rev-vdW-DF2 gives an ordered monolayer of the phosphonic acid C11H23O3P (R-PO(OH)2 → RPO3H* + ½ H2, R = undec-10-enyl) on bare (111)-oriented rhodium surface (4.6 molecules per square nanometre, with 2 in the computational cell) (remark: not checked against measurements) a per-molecule reaction energy ΔEr (from the uncoated surface and gaseous reactant, ΔEr < 0 favorable) of -2.25 eV, a grafting energy per unit area from the vapour onto the ungrafted surface (negative = favourable) of -10.3 eV/nm² and a φ (uncoated substrate) of 5.46 eV.